## platinum palladium antimonide Pt4Pd3Sb (I4/mmm), (100) face, t_film = 6.0 Å
PET-OMat-S (machine-learned potential) results
γ_surf: 1.42 J/m2

## intermetallic Fe5Sn (P-3m1)
DFT-HSE06 results
DOS near E_F (about ±0.2 eV): 0.191 states/eV per atom
spin polarisation in the vicinity of the Fermi level: 23.39 %
largest single-site spin moment (m_max): 3.084 Bohr magnetons

## ordered LiAl0.5Ga0.5Te2 (Pc)
DFT-PBEsol results
average volume per atom: 29.5 Å³ per atom

## Nb3Mo3CN5 (P3m1), B_C, 1 of 4 replaced
r2SCAN+D3(BJ)-ATM+SOC results
DOS near E_F (about ±0.4 eV): 0.438 states/eV per atom